Simulation summary

With HSE06, we obtain for ordered Ga$_{0.4}$Al$_{0.6}$Sb$_{0.8}$P$_{0.2}$ [Cm] an excess enthalpy over a mechanical mixture of Cm Ga$_{2}$Al$_{3}$Sb$_{5}$ and Cm Ga$_{2}$Al$_{3}$P$_{5}$ of 37.63 meV atom⁻¹.